LiZnSb (F-43m) | GGA-PBEsol (remark: without LO-TO splitting) | ω_max(Γ) 291 cm^-1
Cu2Ag (Fd-3m) | GGA-PBEsol (remark: without LO-TO splitting) | ω_max(Γ) 341 cm^-1
ZrNbSn (I4/mmm) | r²SCAN (remark: without LO-TO splitting) | ω_max(Γ) 239 cm^-1
MgIn2SnAs4 (I-42m), +1% biaxial strain in the (001) plane | r²SCAN (remark: without LO-TO splitting) | ω_max(Γ) 283 cm^-1
Sc6As2PSe3 (C2/m), -1.2% uniaxial strain along [100] | r²SCAN (remark: without LO-TO splitting) | ω_max(Γ) 320 cm^-1
AuAg3 (I4/mmm) | r²SCAN (remark: without LO-TO splitting) | ω_max(Γ) 159 cm^-1
MgPdAgIn (F-43m) | GGA-PBEsol (remark: without LO-TO splitting) | ω_max(Γ) 232 cm^-1
LiScSTe (P3m1) | HISS (remark: without LO-TO splitting) | ω_max(Γ) 404 cm^-1
SrZn2Al2 (P4/mmm) | GGA-PBEsol (remark: without LO-TO splitting) | ω_max(Γ) 285 cm^-1
BaCu2As2 (P4/nmm) | HISS (remark: without LO-TO splitting) | ω_max(Γ) 182 cm^-1
TaSnSe2 (P-6m2), -2.25% strain along [1-100], no Poisson relaxation | HSE (remark: without LO-TO splitting) | ω_max(Γ) 295 cm^-1
Y2TeSeF2 (C2/m), +1% biaxial strain in the (010) plane, other dimensions held | r²SCAN (remark: without LO-TO splitting) | ω_max(Γ) 423 cm^-1
Ga3BP3Sb (Amm2), lattice fixed to that of Al3BP3Sb | PET-OMat-S (machine-learned potential) (remark: without LO-TO splitting) | ω_max(Γ) 593 cm^-1
BaPtSn2 (R-3m) | MACE-MPA-0 (machine-learned potential) (remark: without LO-TO splitting) | ω_max(Γ) 130 cm^-1
Sn3S2Se4 (P3m1) | rVV10 (remark: without LO-TO splitting) | ω_max(Γ) 290 cm^-1
LaLuO3 (P3m1), under 12 GPa | GGA-PBEsol (remark: without LO-TO splitting) | ω_max(Γ) 550 cm^-1
ordered Cd0.2Zn0.8S0.6Se0.4 (R3m) | MACE-MPA-0 (machine-learned potential) (remark: without LO-TO splitting) | ω_max(Γ) 309 cm^-1
ZrFeRhGa (F-43m) | MACE-MPA-0 (machine-learned potential) (remark: without LO-TO splitting) | ω_max(Γ) 199 cm^-1
BeZnSe2 (Pmc21) | GGA-PBEsol (remark: without LO-TO splitting) | ω_max(Γ) 525 cm^-1
Sr2CuO3 (Immm), -2% [001] uniaxial strain | GGA-PBEsol (remark: without LO-TO splitting) | ω_max(Γ) 525 cm^-1
GaAl5N3P3 (P3m1) | PET-OMat-S (machine-learned potential) (remark: without LO-TO splitting) | ω_max(Γ) 709 cm^-1
YInGe2O7 (C2), -2% biaxial strain in the (001) plane | GGA-PBEsol (remark: without LO-TO splitting) | ω_max(Γ) 904 cm^-1
Sc3As2Bi (P-3m1) | r²SCAN (remark: without LO-TO splitting) | ω_max(Γ) 269 cm^-1
ordered Cd0.25Hg0.25Zn0.5S (R3m), -4.5% [11-20] uniaxial strain | r²SCAN (remark: without LO-TO splitting) | ω_max(Γ) 339 cm^-1